Calculated properties

| Crystal | Space group | System | Theory | Remark | Result |
|---|---|---|---|---|---|
| α-quartz SiO2(10-10) with 7.6 vicinal silanols per nm², after replacing 5.3 OH per nm² by Cl | - | reaction OH(surface) + 1/2 Cl2(g) → Cl(surface) + 1/2 O2(g) + 1/2 H2(g), surface unit cell of 1.31 nm² | RPBE//r²SCAN+rVV10 | not checked against measurements | average reaction energy from zero to this coverage 1.94 eV |
| HfF4(-111) | - | reaction Hf(hfac)3* + F* + Hhfac(g) → Hf(hfac)4* + HF(g) at a top Hf atom (originally bonded to 6 F), 1.78 nm² cell | r²SCAN+rVV10 | not checked against measurements; a state may be metastable | reaction energy of the ligand's uptake 1.39 eV |
| Al7GaN8 | Cm | silver-on-gallium substitution (Ag_Ga), ordered phase of the alloy, optimal growth conditions for incorporation, chemical potentials of 0 eV (Ag) and -0.27 eV (Ga) relative to their elemental references | r²SCAN with HSE06 band edges | not converged with the cell's size; not checked against measurements | defect formation energy of the -2 charge state for E_F at the valence band edge 10.76 eV |
| glassy Zr2Al2O7 | - | reaction Zr-O + H2 → Zr-H + H-O of one molecule with one Zr-O bond, representative Zr–O bond of 2.21 Å, attacked Zr 7-coordinated by O, leaving O bonded to 2 Al and 1 Zr at 97° and 139° to the bond, product state | r²SCAN+rVV10 | a learned potential made the glass; other bonds change too; the attacked bond doesn't fully break | attacked-Zr Bader charge 2.60 e; net atomic charge of the leaving O from Bader analysis -1.48 e; q_Bader(attacking H of the molecule) -0.59 e; QTAIM charge of the transferred H atom 0.62 e |